First-principles data

DFT (PBEsol) predicts that Ca$_3$SeO$_6$ (space group R$\bar{3}$) has a directionally averaged long-wavelength refractive index of 1.975 and a n$_e$ − n$_o$ of -0.001.
MACE-MPA-0 (machine-learned potential) gives Ti$_4$Mo$_3$Pt intermetallic (space group Pmmm) (remark: without LO-TO splitting) a top zone-centre optical mode of 230 cm-1.
hybrid DFT (HSE06) gives Cd3Se2Te (space group Imm2) (remark: without LO-TO splitting) a top zone-centre optical mode of 182 cm-1.
AM05 gives SnCdNaRbCl$_6$ (space group R3) a ⟨ε$_∞$⟩ of 3.645, a directionally averaged long-wavelength refractive index of 1.909 and a n$_e$ − n$_o$ of -0.044.